Computed values

- Be3Hg2Se6Zn (P3m1): MS0 (remark: doubtful: the gap is so narrow that the bands may be inverted) direction-averaged hole mass mh (harmonic mean) 0.235 m_0
- As2Cs2SSe4Te (P1): r²SCAN (remark: doubtful) direction-averaged hole mass mh (harmonic mean) 1.050 m_0
- Al2AsSb (Pmn2_1): WC direction-averaged hole mass mh (harmonic mean) 0.334 m_0
- AsCu6N (Fm-3m): GGA-PBEsol (remark: doubtful) direction-averaged hole mass mh (harmonic mean) 0.306 m_0